Simulation summary

Task: estimate the PBE result for TaRu3C (Pm-3m, cubic).
Answer: cell volume per atom 13 Å³/atom

Task: estimate the r2SCAN+U result for CsMnF2 (P4/mmm, tetragonal).
Answer: cell volume per atom 20 Å³/atom

Task: estimate the r²SCAN result for LuPaAs2 (P4/nmm, tetragonal).
Answer: density ρ 9.80 g/cc, energy above the convex hull of competing phases 16 meV per atom, atomisation energy per atom 5.54 eV atom⁻¹ and DOS(E_F) 0.65 per eV per atom

Task: estimate the r²SCAN result for ScCr3S6 (R3, rhombohedral).
Answer: ΔH_f -1.3 eV atom⁻¹

When BaTiO3 (tetragonal, P4mm) is measured, the smallest direct gap is 3.13 eV (single crystal, 298 K, from k^2 extrapolation, optical absorption edge).
Q: What does r2SCAN+rVV10 give for orthorhombic perovskite BaTiO3?
A: The computed minimum direct energy gap is 2.92 eV.

Task: estimate the r²SCAN result for CaEuSi2N4 (I-4).
Answer: density ρ 5.06 g/cc and atomisation energy per atom 5.47 eV atom⁻¹

Experiment gives Ga2Te3 (F-43m) a cohesive energy of 3.04 eV per atom (heats of formation). Experiment gives Ga2Te3 (zinc blende, F-43m) a density of 5.57 g/cm³.
Task: estimate the PBE result for Ga2Te3 (Cc, monoclinic).
Answer: density ρ 5.26 g/cc, energy above the convex hull of competing phases -1 meV per atom and atomisation energy per atom 2.82 eV atom⁻¹

Task: estimate the HSE06 result for BaInGeH (P3m1, trigonal).
Answer: net magnetic moment μ 0.0 μ_B/atom